Compound	System	Functional	Remark	Result
breaking of the Si-O bond in a cluster model of SiO2, Si(OSiH3)(OH)2-OSiH3, on reaction with HF2⁻ in the aqueous phase	3 extra explicit H2O, [etchant] = 1 M, associative pathway	ωB97M-V/C-PCM//B3LYP-D4	this method missed its lab check	overall free-energy barrier ΔG‡ (25 °C, largest climb from the reactants or any earlier minimum) 50.9 kJ mol⁻¹; log10 of the reaction rate per bond in 1/s from the Eyring equation at 25 °C with 1 M etchant 3.9
the aqueous cleavage of the Sn-O bond of Sn(OH)3-OZn(OH)(H2O)2 (a cluster model of an oxide of In, Ga, Zn or Sn, such as IGZO or ITO) by water	3 further explicit waters, in pure water, hydrolysis	PBE0-D3(BJ)/SMD//B3LYP-D4	this method missed its lab check; the metal has fewer neighbors than in many solids, so may react far more easily than its film; the metal may hold too few waters; ωB97M-V's barriers on metals are below measured ones; forms with a further bridge, which can be much lower, were left out	overall free-energy barrier ΔG‡ (25 °C, largest climb from the reactants or any earlier minimum) 42.1 kJ mol⁻¹; log10 of the Eyring rate constant per bond (s⁻¹) in pure water at 25 °C 5.4
the aqueous cleavage of the Si-O bond of Si(OSiH3)2(SiH3)-OSiH3 (a cluster model of silicon's native oxide) by OH⁻	3 further explicit waters, etchant at 1 mol/L, associative path	LC-ωPBE-D3(BJ)/SMD//B3LYP-D4	this method missed its lab check	overall free-energy barrier ΔG‡ (25 °C, largest climb from the reactants or any earlier minimum) 51.0 kJ mol⁻¹; log10 of the reaction rate per bond in 1/s from the Eyring equation at 25 °C with 1 M etchant 3.9
the aqueous cleavage of the Al-N bond of Al(OH)2(H2O)-NHAl(OH)2(H2O) (a cluster model of AlN) by water (helped by NH3)	3 further explicit waters, etchant at 1 mol/L, hydrolysis	LC-ωPBE-D3(BJ)/SMD//B3LYP-D4	this method missed its lab check; the metal has fewer neighbors than in many solids, so may react far more easily than its film; the metal may hold too few waters; ωB97M-V's barriers on metals are below measured ones; forms with a further bridge, which can be much lower, were left out	overall free-energy barrier ΔG‡ (25 °C, largest climb from the reactants or any earlier minimum) 56.6 kJ mol⁻¹; log10 of the reaction rate per bond in 1/s from the Eyring equation at 25 °C with 1 M etchant 2.9
breaking of the Ti-O bond in a cluster model of TiO2, Ti(OH)2F-OTi(OH)3, on reaction with HF2⁻ in the aqueous phase	3 additional explicit waters, etchant concentration 1 mol/L, via initial coordination of the entering group to the metal	PBE0-D3(BJ)/SMD//B3LYP-D4	this method missed its lab check; the metal has fewer neighbors than in many solids, so may react far more easily than its film; the metal may hold too few waters; ωB97M-V's barriers on metals are below measured ones; forms with a further bridge, which can be much lower, were left out	overall free-energy barrier ΔG‡ (25 °C, largest climb from the reactants or any earlier minimum) 55.3 kJ mol⁻¹; log10 of the reaction rate per bond in 1/s from the Eyring equation at 25 °C with 1 M etchant 3.1
Al-O bond breaking by H3PO4(aq) in Al2O3 modeled as an AlF2(H2O)-OAl(OH)2(H2O) cluster	3 additional explicit waters, etchant concentration 1 mol/L, via initial coordination of the entering group to the metal	LC-ωPBE-D3(BJ)/SMD//B3LYP-D4	this method missed its lab check; the metal has fewer neighbors than in many solids, so may react far more easily than its film; the metal may hold too few waters; ωB97M-V's barriers on metals are below measured ones; forms with a further bridge, which can be much lower, were left out	overall free-energy barrier ΔG‡ (25 °C, largest climb from the reactants or any earlier minimum) 35.3 kJ mol⁻¹; log10 of the reaction rate per bond in 1/s from the Eyring equation at 25 °C with 1 M etchant 6.6
breaking of the Ga-O bond in a cluster model of Ga2O3, Ga(OH)2(H2O)-OGa(OH)2(H2O), on reaction with H2PO4⁻ in the aqueous phase	explicit solvation by 3 extra H2O, etchant conc. 1 M, alternate mechanism to the lowest found, via initial addition of the new ligand to the metal	ωB97M-V/SMD//B3LYP-D4	this method missed its lab check; the metal has fewer neighbors than in many solids, so may react far more easily than its film; the metal may hold too few waters; ωB97M-V's barriers on metals are below measured ones; forms with a further bridge, which can be much lower, were left out	overall free-energy barrier ΔG‡ (25 °C, largest climb from the reactants or any earlier minimum) 22.6 kJ mol⁻¹
breaking of the Ge-Si bond in a cluster model of SiGe, GeH2(OH)-SiH3, on reaction with HF2⁻ in the aqueous phase	1 M etchant, +3 explicit H2O, direct reaction, no adduct formed	PBE0-D3(BJ)/SMD//B3LYP-D4	this method missed its lab check; ωB97M-V's barriers for Ge and SiGe are far above those from measured etch rates	overall free-energy barrier ΔG‡ (25 °C, largest climb from the reactants or any earlier minimum) 143.1 kJ mol⁻¹; log10 of the reaction rate per bond in 1/s from the Eyring equation at 25 °C with 1 M etchant -12.3
Si–N bond cleavage by HF together with H3O⁺ in the silicon nitride cluster model Si(NHSiH3)2(NH2)-NHSiH3 in aqueous solution	3 more waters included explicitly, 1 mol dm⁻³ etchant with its components already associated, proceeds associatively	ωB97M-V/SMD//B3LYP-D4	this method missed its lab check; probably overstates the barrier, as another protonated group would leave first; ωB97M-V's Si-N barriers are far below those from measured etch rates	overall free-energy barrier ΔG‡ (25 °C, largest climb from the reactants or any earlier minimum) 31.0 kJ mol⁻¹; common logarithm of the transition-state theory (TST) rate per bond per second with 1 molar pre-associated etchant at 25 °C 7.4
breaking of the Si-Ge bond in a cluster model of SiGe, SiH2(GeH3)-GeH3, on reaction with HF2⁻ in the aqueous phase	3 extra explicit H2O, [etchant] = 1 M, associative pathway	ωB97M-V/SMD//B3LYP-D4	this method missed its lab check; rough, as its top isn't a saddle; ωB97M-V's barriers for Ge and SiGe are far above those from measured etch rates	overall free-energy barrier ΔG‡ (25 °C, largest climb from the reactants or any earlier minimum) 75.4 kJ mol⁻¹; log10 of the reaction rate per bond in 1/s from the Eyring equation at 25 °C with 1 M etchant -0.4; log k_2 (Eyring, per bond, k_2 in M⁻¹ s⁻¹, 25 °C, infinite dilution) -0.4
OH⁻-induced Ge–Ge cleavage of GeF3-GeH3 in water (cluster model for Ge)	3 extra explicit H2O, [etchant] = 1 M, associative pathway	ωB97M-V/SMD//B3LYP-D4	this method missed its lab check; ωB97M-V's barriers for Ge and SiGe are far above those from measured etch rates	overall free-energy barrier ΔG‡ (25 °C, largest climb from the reactants or any earlier minimum) 137.7 kJ mol⁻¹; log10 of the reaction rate per bond in 1/s from the Eyring equation at 25 °C with 1 M etchant -11.3; log k_2 (Eyring, per bond, k_2 in M⁻¹ s⁻¹, 25 °C, infinite dilution) -0.4
the aqueous cleavage of the Hf-O bond of Hf(OH)2F-OHf(OH)3 (a cluster model of HfO2) by OH⁻	3 further explicit waters, etchant at 1 mol/L, hydrolysis	ωB97M-V/SMD//B3LYP-D4	this method missed its lab check; the metal has fewer neighbors than in many solids, so may react far more easily than its film; the metal may hold too few waters; ωB97M-V's barriers on metals are below measured ones; forms with a further bridge, which can be much lower, were left out	overall free-energy barrier ΔG‡ (25 °C, largest climb from the reactants or any earlier minimum) 56.8 kJ mol⁻¹; log10 of the reaction rate per bond in 1/s from the Eyring equation at 25 °C with 1 M etchant 2.8